DFT results

Compound & System & Method & Remark & Result \\
\hline
adsorbate-free Si(001)-(2×1) & reaction Si3H8(g) → Si2H5* + SiH3* (dissociative adsorption; the two halves go to facing atoms of two dimer rows) at whichever two nearby dimer atoms give the lowest path (bare Si and bare Si), in-plane supercell area 2.36 nm² & transition-state theory on rev-vdW-DF2//r2SCAN+rVV10 & r2SCAN+rVV10 missed its lab check on barriers; a lower path may exist; a state with two lone dangling bonds may have a lower, spin-polarized form; its electronic state is in doubt & log10 of the rate of crossing the barrier in s⁻¹ (from the gas at 1 Torr, per free site, 400 °C) -2.1; log10 of the rate of crossing the barrier in s⁻¹ (from the gas at 1 Torr, per free site, 600 °C) -1.3; log10 of the rate of crossing the barrier in s⁻¹ (from the gas at 1 Torr, per free site, 800 °C) -0.7; log10 of the rate of crossing the barrier in s⁻¹ (from the gas at 1 Torr, per free site, 1000 °C) -0.3; log10 of the rate constant of crossing the barrier in s⁻¹ (from the adsorbed state, 400 °C) 4.3; log10 of the rate constant of crossing the barrier in s⁻¹ (from the adsorbed state, 600 °C) 6.3 \\
clean Si(001)-2×1, with one Ge atom in the nearest like top site that isn't bonded to the site & reaction SiH4(g) → SiH3* + H* (dissociative adsorption) at the two atoms of one dimer (bare Si and bare Si), 2.36 nm² cell & transition-state theory on HSE06-D3(BJ)//r2SCAN+rVV10 & r2SCAN+rVV10 missed its lab check on barriers & log10 of the rate of crossing the barrier in s⁻¹ (from the gas at 1 Torr, per free site, 400 °C) 4.0; log10 of the rate of crossing the barrier in s⁻¹ (from the gas at 1 Torr, per free site, 600 °C) 3.8; log10 of the rate of crossing the barrier in s⁻¹ (from the gas at 1 Torr, per free site, 800 °C) 3.7; log10 of the rate of crossing the barrier in s⁻¹ (from the gas at 1 Torr, per free site, 1000 °C) 3.7; log10 of the rate constant of crossing the barrier in s⁻¹ (from the adsorbed state, 400 °C) 9.8; log10 of the rate constant of crossing the barrier in s⁻¹ (from the adsorbed state, 600 °C) 10.3 \\
hydroxylated α-quartz SiO$_2$(0001) (9.7 geminal silanols/nm²) & etch step (*O)2SiF2 + CF2(g) → (*O)SiF2-CF2-*O (CF2 inserting into the Si-O back bond), A$_{cell}$ = 1.44 nm² & transition-state theory on HSE06-D3(BJ)//r2SCAN+rVV10 with a CCSD(T) cluster correction & r2SCAN+rVV10 missed its lab check on barriers; a higher saddle may lie on the way & log10 of the rate of crossing the barrier in s⁻¹ (from the gas at 1 Torr, per free site, 25 °C) -20.8; log10 of the rate of crossing the barrier in s⁻¹ (from the gas at 1 Torr, per free site, 250 °C) -11.8; log10 of the rate of crossing the barrier in s⁻¹ (from the gas at 1 Torr, per free site, 600 °C) -6.9; log10 of the rate constant of crossing the barrier in s⁻¹ (from the adsorbed state, 25 °C) -16.6; log10 of the rate constant of crossing the barrier in s⁻¹ (from the adsorbed state, 250 °C) -4.9; log10 of the rate constant of crossing the barrier in s⁻¹ (from the adsorbed state, 600 °C) 1.3 \\